DFT results

r2SCAN+rVV10 run on one Mo atom on free-standing monolayer 1H-WS2 with two neighbouring S vacancies in the upper face (remark: this method missed its lab check) finished: E_sheet + E_free atom − E_sheet+atom at the most stable site = 3.95 eV, ETS (through-sheet penetration, free atom = 0) = 0.33 eV, energy relative to bulk Mo at its deepest site = 2.04 eV, transition-state energy for passing through the sheet, relative to bulk Mo = 6.32 eV, most favourable site energy, adatom on the perfect sheet taken as zero = -3.14 eV, transition-state energy for passing through the sheet, relative to an adatom on the pristine sheet = 1.14 eV
r2SCAN+rVV10 run on one Bi atom on a free-standing trigonal-prismatic (1H) WSe2 monolayer with two adjacent Se top-bottom pairs missing (remark: this method missed its lab check) finished: E_sheet + E_free atom − E_sheet+atom at the most stable site = 2.80 eV, ETS (through-sheet penetration, free atom = 0) = -0.55 eV, energy relative to bulk Bi at its deepest site = -0.26 eV, transition-state energy for passing through the sheet, relative to bulk Bi = 1.99 eV, most favourable site energy, adatom on the perfect sheet taken as zero = -2.52 eV, transition-state energy for passing through the sheet, relative to an adatom on the pristine sheet = -0.26 eV
r2SCAN+rVV10 run on one Zr atom on free-standing monolayer h-BN with a single B vacancy whose 3 rim atoms are replaced by O (remark: this method missed its lab check) finished: E_sheet + E_free atom − E_sheet+atom at the most stable site = 1.73 eV, energy relative to bulk Zr at its deepest site = 4.23 eV, most favourable site energy, adatom on the perfect sheet taken as zero = -0.71 eV
RPBE on r2SCAN+rVV10 geometries run on single Sc atom on freestanding pristine graphene (remark: the same calculation in r2SCAN+rVV10 missed its lab check) finished: E_sheet + E_free atom − E_sheet+atom at the most stable site = 0.86 eV, ETS (through-sheet penetration, free atom = 0) = 5.79 eV
RPBE on r2SCAN+rVV10 geometries run on single Ta adatom on a defect-free, free-standing h-BN monolayer (remark: the same calculation in r2SCAN+rVV10 missed its lab check) finished: E_sheet + E_free atom − E_sheet+atom at the most stable site = 0.10 eV, ETS (through-sheet penetration, free atom = 0) = 3.16 eV
r2SCAN+rVV10 run on one Ta atom on suspended single-layer 1H-MoS2 with a pair of neighbouring V_S in the upper face (remark: this method missed its lab check; a lower state that displaces an atom of the sheet isn't counted) finished: E_sheet + E_free atom − E_sheet+atom at the most stable site = 7.14 eV, energy relative to bulk Ta at its deepest site = 1.17 eV, most favourable site energy, adatom on the perfect sheet taken as zero = -4.02 eV
RPBE on rescaled r2SCAN geometries run on Cu (Fm-3m), pair of substitutional Ti and Cl atoms on the Cu sublattice, 108-site supercell, 2.35 Å apart, on lattice sites 2.53 Å apart, sharing 4 host neighbours (remark: the same calculation in r2SCAN missed its lab check on indium's pairs in Cu and Ag) finished: Eb (positive if bound) = 0.249 eV
PBEsol on rescaled r2SCAN geometries run on Al (Fm-3m), Ru_Al + O_i defect complex, 108-site supercell, 4.35 Å apart, sharing 1 host neighbour, O beside 4 Al (remark: not checked against measurements; takes r2SCAN's k-mesh correction, which is too large for this functional; may not be converged with the k-mesh) finished: Eb (positive if bound) = 0.034 eV
RPBE on r2SCAN+rVV10 geometries run on single Rh adatom on suspended graphene with a six-atom vacancy formed by removing one hexagonal ring (remark: the same calculation in r2SCAN+rVV10 missed its lab check) finished: E_sheet + E_free atom − E_sheet+atom at the most stable site = 7.08 eV, most favourable site energy, adatom on the perfect sheet taken as zero = -6.17 eV
RPBE on r2SCAN+rVV10 geometries run on V adatom on free-standing 1H-MoS2 monolayer with a θ = 21.8° 5-7 tilt GB featuring Mo-Mo bonds (remark: the same calculation in r2SCAN+rVV10 missed its lab check) finished: E_sheet + E_free atom − E_sheet+atom at the most stable site = 4.41 eV, ETS (through-sheet penetration, free atom = 0) = -3.84 eV, most favourable site energy, adatom on the perfect sheet taken as zero = -2.39 eV, transition-state energy for passing through the sheet, relative to an adatom on the pristine sheet = -1.82 eV
RPBE on r2SCAN+rVV10 geometries run on individual Na atom on a free-standing 1H-MoSe2 membrane with a defect cut from its upper face by removing one Mo and three Se atoms bonded to it (remark: the same calculation in r2SCAN+rVV10 missed its lab check) finished: E_sheet + E_free atom − E_sheet+atom at the most stable site = 1.87 eV, ETS (through-sheet penetration, free atom = 0) = -0.63 eV, most favourable site energy, adatom on the perfect sheet taken as zero = -1.33 eV, transition-state energy for passing through the sheet, relative to an adatom on the pristine sheet = -0.08 eV
rev-vdW-DF2 on r2SCAN+rVV10 geometries run on lone Mg atom on free-standing graphene with a V3 trivacancy (remark: the same calculation in r2SCAN+rVV10 missed its lab check) finished: E_sheet + E_free atom − E_sheet+atom at the most stable site = 2.76 eV, ETS (through-sheet penetration, free atom = 0) = -2.38 eV, most favourable site energy, adatom on the perfect sheet taken as zero = -2.61 eV, transition-state energy for passing through the sheet, relative to an adatom on the pristine sheet = -2.23 eV
RPBE on r2SCAN+rVV10 geometries run on one Ta atom on free-standing monolayer 1T-PtSe2 with two Se vacancies, one in each face and as close as they can be (remark: the same calculation in r2SCAN+rVV10 missed its lab check; may not be converged; a lower state that displaces an atom of the sheet isn't counted) finished: E_sheet + E_free atom − E_sheet+atom at the most stable site = 7.16 eV
RPBE on rev-vdW-DF2 geometries run on single Ga atom on freestanding pristine monolayer 1H-NbS2 (remark: the same calculation in r2SCAN+rVV10 missed its lab check) finished: E_sheet + E_free atom − E_sheet+atom at the most stable site = 2.85 eV, ETS (through-sheet penetration, free atom = 0) = 1.31 eV
HSE06+rVV10 on r2SCAN+rVV10 geometries run on individual Ta atom on a free-standing 1H-WSe2 membrane with a defect cut from its upper face by removing one W and three Se atoms bonded to it (remark: the same calculation in r2SCAN+rVV10 missed its lab check) finished: E_sheet + E_free atom − E_sheet+atom at the most stable site = 9.62 eV, ETS (through-sheet penetration, free atom = 0) = -9.09 eV, most favourable site energy, adatom on the perfect sheet taken as zero = -7.77 eV, transition-state energy for passing through the sheet, relative to an adatom on the pristine sheet = -7.24 eV
r2SCAN+rVV10 run on one Hf atom on free-standing monolayer 1H-MoSe2 with a vacancy of one Mo and three of its Se neighbours (cut from the upper face) (remark: this method missed its lab check) finished: E_sheet + E_free atom − E_sheet+atom at the most stable site = 8.39 eV, energy relative to bulk Hf at its deepest site = -1.71 eV, most favourable site energy, adatom on the perfect sheet taken as zero = -6.08 eV
HSE06+rVV10 on r2SCAN+rVV10 geometries run on one Ni atom on free-standing pristine monolayer 1H-MoS2, at 6% biaxial tension (remark: the same calculation in r2SCAN+rVV10 missed its lab check) finished: E_sheet + E_free atom − E_sheet+atom at the most stable site = 2.59 eV, ETS (through-sheet penetration, free atom = 0) = -1.35 eV
RPBE on r2SCAN+rVV10 geometries run on Cu single atom + V_Se(top) in free-standing GaSe monolayer (remark: the same calculation in r2SCAN+rVV10 missed its lab check) finished: E_sheet + E_free atom − E_sheet+atom at the most stable site = 2.06 eV, ETS (through-sheet penetration, free atom = 0) = -0.84 eV, most favourable site energy, adatom on the perfect sheet taken as zero = -1.61 eV, transition-state energy for passing through the sheet, relative to an adatom on the pristine sheet = -0.39 eV
rev-vdW-DF2 on r2SCAN+rVV10 geometries run on one Ca atom on free-standing pristine monolayer 1H-WSe2 (remark: the same calculation in r2SCAN+rVV10 missed its lab check) finished: E_sheet + E_free atom − E_sheet+atom at the most stable site = 0.65 eV, ETS (through-sheet penetration, free atom = 0) = 3.70 eV
rev-vdW-DF2 on r2SCAN+rVV10 geometries run on single Zn adatom on a free-standing h-BN monolayer containing a single B vacancy (remark: the same calculation in r2SCAN+rVV10 missed its lab check) finished: E_sheet + E_free atom − E_sheet+atom at the most stable site = 4.54 eV, ETS (through-sheet penetration, free atom = 0) = -3.81 eV, most favourable site energy, adatom on the perfect sheet taken as zero = -4.42 eV, transition-state energy for passing through the sheet, relative to an adatom on the pristine sheet = -3.69 eV
rev-vdW-DF2 on r2SCAN+rVV10 geometries run on single Co atom on suspended single-layer 1T-SnS2 with one V_S in the top face (remark: the same calculation in r2SCAN+rVV10 missed its lab check) finished: E_sheet + E_free atom − E_sheet+atom at the most stable site = 5.23 eV, ETS (through-sheet penetration, free atom = 0) = -2.73 eV, most favourable site energy, adatom on the perfect sheet taken as zero = -0.75 eV, transition-state energy for passing through the sheet, relative to an adatom on the pristine sheet = 1.76 eV
RPBE on r2SCAN+rVV10 geometries run on lone nickel atom on a free-standing one-layer 1H-MoSe2 membrane with one vacant Se column (two Se atoms missing) (remark: the same calculation in r2SCAN+rVV10 missed its lab check) finished: E_sheet + E_free atom − E_sheet+atom at the most stable site = 3.33 eV, most favourable site energy, adatom on the perfect sheet taken as zero = -1.07 eV
rev-vdW-DF2 on r2SCAN+rVV10 geometries run on one Al atom on free-standing monolayer InSe with one Se vacancy in the upper face (remark: the same calculation in r2SCAN+rVV10 missed its lab check; a lower state that displaces an atom of the sheet isn't counted) finished: E_sheet + E_free atom − E_sheet+atom at the most stable site = 2.21 eV, most favourable site energy, adatom on the perfect sheet taken as zero = -0.78 eV
r2SCAN+rVV10 run on one Au atom on defect-free freestanding single-layer 1T-SnS2 (remark: this method missed its lab check) finished: E_sheet + E_free atom − E_sheet+atom at the most stable site = 1.89 eV, ETS (through-sheet penetration, free atom = 0) = 0.48 eV, energy relative to bulk Au at its deepest site = 1.93 eV, transition-state energy for passing through the sheet, relative to bulk Au = 4.29 eV